Calculated properties

Crystal; System; Method; Remark; ¹⁷O quadrupole coupling constant (C_Q) [MHz]
InGaZnO4 (amorphous, low density, 5.24 g/cm³); O atom (bonded to 1 In and 2 Zn at 1.91 to 2.01 Å), pristine, quenched model 6; LAK on r2SCAN geometries; "such values missed their lab check; a learned potential made the glass; the sign means little, as η is near 1"; -4.31